Computed values

Task: estimate the r2SCAN result for Ge diffusion along the [1-210] symmetric tilt boundary with a (10-11) boundary plane in hcp Ru (remark: this method missed its lab check).
Answer: relative energy of substitutional Ge, referenced to the most stable Ge state there 0.00 eV and substitutional germanium–ruthenium vacancy pair energy relative to the most stable germanium state there 1.77 eV